First-principles data

[PET-OMat-S (machine-learned potential)] TaAgS2 [P63/mmc], neutral Ta vacancy, 32-atom cell, from the pure elements: ΔE_f = 4.16 eV
[DFT (LDA)] GaAlP2 [Pmm2, #25], neutral Al-on-Ga antisite (site 2 of 2), 48 atoms per supercell, pure elements as reference (remark: doubtful: it includes the strain energy of another functional's geometry): ΔE_f = -0.42 eV
[DFT-PBEsol] BaMnS2O8 [R-3, #148], neutral Mn-on-S antisite, 36 atoms per supercell, pure elements as reference (remark: doubtful: the cell isn't fully relaxed): ΔE_f = 0.75 eV
[DFT-HSE06] Sc2Ti2BiSb [I4mm, #107], neutral Sc-on-Bi antisite, 30 atoms per supercell, pure elements as reference (remark: doubtful: it includes the strain energy of another functional's geometry): ΔE_f = 3.26 eV
[rVV10] Pt4S5Te3 [Pm, #6], neutral S vacancy defect (site 5 of 5), 24 atoms per supercell, pure elements as reference: ΔE_f = 1.80 eV
[BEEF-vdW] ZrTiSn2Se8 [P3m1, #156], neutral Sn vacancy defect (site 2 of 2), 48 atoms per supercell, pure elements as reference (remark: doubtful: it includes the strain energy of another functional's geometry): ΔE_f = 3.76 eV
[DFT-r2SCAN] ScCu2O4 [I41/a, #88], neutral H interstitial, 28 atoms per supercell, pure elements as reference: ΔE_f = -0.22 eV
[DFT-HSE06] BaMnAs2O8 [C2/m, #12], neutral As vacancy defect, 36 atoms per supercell, pure elements as reference (remark: not the ground state; doubtful): ΔE_f = 8.33 eV
[DFT-HSE06] HfTi2In [P4/mmm, #123], neutral O interstitial, 32 atoms per supercell, pure elements as reference (remark: doubtful: it includes the strain energy of another functional's geometry): ΔE_f = -5.36 eV
[DFT-PBEsol] NbPt7 [C2/m, #12], neutral Nb-on-Pt antisite (next to 2 Nb and 10 Pt), Pt-rich limit, 32-atom supercell: ΔE_f = 1.85 eV
[r2SCAN+rVV10] PbP2O6 [P21/c, #14], neutral P vacancy defect (site 1 of 4), 72 atoms per supercell, pure elements as reference: ΔE_f = 10.93 eV
[r2SCAN+D3(BJ)-ATM] Ti7CN6 [C2/m], neutral Ti vacancy (site 1 of 4), 42-atom cell, from the pure elements: ΔE_f = 4.49 eV
[DFT-HSE06] β2-Na2ThF6, neutral Na vacancy defect, 27 atoms per supercell, pure elements as reference (remark: doubtful: it includes the strain energy of another functional's geometry): ΔE_f = 7.92 eV
[DFT-HSE06] Ca5Si2Bi [Fmmm], neutral Bi vacancy, 32-atom cell, from the pure elements (remark: doubtful: it includes the strain energy of another functional's geometry): ΔE_f = 3.28 eV
[DFT-PBEsol] Sr2TiOsO6 [Fm-3m, #225], neutral Sr vacancy defect, 40 atoms per supercell, pure elements as reference (remark: doubtful): ΔE_f = 4.89 eV
[DFT-r2SCAN] Na3LuCl6 [R3, #146], neutral Cl vacancy defect (site 1 of 2), 30 atoms per supercell, pure elements as reference: ΔE_f = 4.92 eV
[DFT-HSE06] Ca2Zn2SiGe [P-6m2, #187], neutral Ge vacancy defect, 24 atoms per supercell, pure elements as reference (remark: doubtful: it includes the strain energy of another functional's geometry): ΔE_f = 2.41 eV
[DFT-r2SCAN] Zr2Ta2MoC5 [C2/m, #12], neutral C self-interstitial, 30 atoms per supercell, pure elements as reference: ΔE_f = 3.42 eV
[BEEF-vdW] SnPt2S2Se4 [Cm, #8], neutral Se vacancy defect (site 2 of 4), 36 atoms per supercell, pure elements as reference (remark: doubtful: it includes the strain energy of another functional's geometry): ΔE_f = 1.56 eV
[DFT-r2SCAN] In2SbBi [I-42d], neutral In-on-Bi antisite, 32-atom cell, from the pure elements (remark: doubtful): ΔE_f = 0.78 eV
[r2SCAN+SOC] TiNbZn2 [P4/mmm, #123], neutral Zn vacancy defect, 32 atoms per supercell, pure elements as reference (remark: doubtful: it includes the strain energy of another functional's geometry): ΔE_f = 2.56 eV
[DFT-PBEsol] Mg6ZnGa [C2/m, #12], neutral Mg vacancy defect (next to 1 Ga, 10 Mg and 1 Zn), 32 atoms per supercell, pure elements as reference: ΔE_f = 0.62 eV
[r2SCAN+D3(BJ)] Y5Si3 [I4/mcm, #140], neutral Y vacancy defect (8-fold site), Y-rich limit, 32-atom supercell: ΔE_f = 1.93 eV
[DFT-HSE06] In3Al3P5Sb [Cm, #8], neutral Sb-on-In antisite (site 1 of 3), 36 atoms per supercell, pure elements as reference (remark: doubtful: it includes the strain energy of another functional's geometry): ΔE_f = 2.10 eV
[rVV10] Pt3Se4 [R-3m, #166], neutral Pt vacancy defect (next to 6 Se), Se-rich limit, 28-atom supercell: ΔE_f = 2.31 eV
[SevenNet-0 (machine-learned potential)] TiAlV2C4 [P-1], neutral Al vacancy, 32-atom cell, from the pure elements: ΔE_f = 3.53 eV
[SevenNet-0 (machine-learned potential)] Au6AgIn3 [P21/m], neutral Ag-on-In antisite (next to 7 Au and 1 In), 40-atom cell, from the pure elements: ΔE_f = 0.60 eV
[PBEsol+D3(BJ)] Cd2Zn4S5Se [Cm, #8], neutral Li interstitial, 36 atoms per supercell, pure elements as reference (remark: doubtful: it includes the strain energy of another functional's geometry): ΔE_f = -0.25 eV
[r2SCAN-L] BaMgSi [Pnma, #62], neutral Mg vacancy defect, 24 atoms per supercell, pure elements as reference (remark: doubtful: it includes the strain energy of another functional's geometry): ΔE_f = 1.55 eV
[PET-OMAD-S (machine-learned potential)] Pt2Pd5 [C2/m, #12], neutral Pd vacancy defect (next to 9 Pd and 3 Pt), Pd-rich limit, 28-atom supercell: ΔE_f = 1.42 eV
[DFT-PBEsol] PtAu2Cu3 [C2/m, #12], neutral O interstitial, 36 atoms per supercell, pure elements as reference: ΔE_f = 1.04 eV
[DFT-r2SCAN] LiSnAs [R-3m, #166], neutral Sn-on-As antisite, 24 atoms per supercell, pure elements as reference (remark: doubtful): ΔE_f = 1.19 eV